First-principles data

GAM predicts that ZrW2MoSe3S5 (Pm) (+0.5% uniaxial strain along [100]) has a DOS within ~0.4 eV of EF of 0.297 states/eV per atom.

DFT-PBEsol predicts that La3Ag2NiGa2Sn (Ima2) has a DOS within ~0.4 eV of EF of 0.680 states/eV per atom and a total-energy difference E − E(ordered Amm2) of 3.046 meV atom⁻¹.